Simulation summary

Task: estimate the r2SCAN on r2SCAN+rVV10 geometries result for a C atom (in C4H12NSi; bonded to 2 H, N and C; one of 2 alike) of the adsorbed product of the step O-H* + SiH2(NEt2)2 → O-SiH2(NEt2)* + HNEt2 on hydroxylated monoclinic HfO2(-111), with 2.3 terminal OH and 2.3 bridging OH per nm² (coverage 0.76 per nm²) (remark: the product may have lower forms).
Answer: C Bader charge (ground state) 0.28 e, final-state Bader charge of C, including the core-hole charge -0.80 e, number of electrons gained by the adsorbate on core-hole formation from Bader analysis, which overestimates the charge transfer 0.13 and full span of initial-state C 1s XPS shifts within the set of like atoms (highest − lowest) 0.08 eV